Simulation summary

Crystal & System & Functional & Remark & Electron-impact total ionization cross section (TICS) at 100 eV [Å²] & Electron-impact total ionization cross section (TICS) at 200 eV [Å²] & Electron-impact total ionization cross section (TICS) at 500 eV [Å²] & Electron-impact total ionization cross section (TICS) at 1000 eV [Å²] \\
\hline
gaseous SiH3(vinyl) & name: vinylsilane & binary-encounter-Bethe (BEB) theory on G0W0 levels//ωB97X-D3(BJ) & not checked against measurements & 9.17 & 6.99 & 3.97 & 2.37 \\
gaseous Hf(SH)4 & name: tetrakis(sulfanyl)hafnium & binary-encounter-Bethe (BEB) theory on G0W0 levels//ωB97X-D3(BJ) & not checked against measurements & 19.9 & 14.9 & 8.32 & 4.94 \\
gaseous TaCl4(NHtBu) & name: (tert-butylamido)tetrachlorotantalum & binary-encounter-Bethe (BEB) theory on G0W0 levels//ωB97X-D3(BJ) & not checked against measurements & 30.8 & 24.0 & 13.9 & 8.37 \\
gaseous ZrCl3(NSi2H6) & name: trichloro(disilylamido)zirconium & binary-encounter-Bethe (BEB) theory on G0W0 levels//ωB97X-D3(BJ) & not checked against measurements & 23.5 & 18.1 & 10.3 & 6.18 \\
gaseous i-Si4H10 & name: isotetrasilane & binary-encounter-Bethe (BEB) theory on G0W0 levels//ωB97X-D3(BJ) & not checked against measurements & 16.6 & 12.0 & 6.58 & 3.87 \\
gaseous TaCl4(OSiH3) & name: tetrachloro(siloxo)tantalum & binary-encounter-Bethe (BEB) theory on G0W0 levels//ωB97X-D3(BJ) & not checked against measurements & 22.6 & 17.6 & 10.1 & 6.10 \\